DFT results

Cs₂KMoBr₆ in Fm-3m / r2SCAN+U+rVV10 / volume: 36.2 A^3/atom